DFT results

rubidium trichlorostannate (space group Pnma, no. 62) was studied in r²SCAN+rVV10, where its volume equals 29.0 Å³/atom.

Within r²SCAN+rVV10, RbScGeBr<sub>6</sub> (space group P312, no. 149) is found to have an electrons per atom (filled shells, Rb 4p) of 6.0, a band centre from the valence band top (filled shells, Rb 4p) of -9.77 eV, an electrons per atom (filled shells, Sc 3d) of 1.5, an electrons per atom (filled shells, Ge 4s) of 2.0, a band centre from the valence band top (filled shells, Ge 4s) of -5.79 eV and an electrons per atom (filled shells, Ge 4p) of 1.6.

Within DFT (r2SCAN), Ta2Au (space group Fmmm) is found to have a resistivity times mean free path along worst axis of 17.4 ×10⁻¹⁶ Ω m².

Within DFT (r2SCAN), W<sub>3</sub>Cr<sub>2</sub> (space group P4/mmm, no. 123) is found to have a shear modulus of 140 GPa, a Young's modulus of 362 GPa, a Poisson ratio of 0.30, a density of 15.4 g/cm³, a hydrostatic bulk modulus of 295 GPa and a universal anisotropy index of 0.16.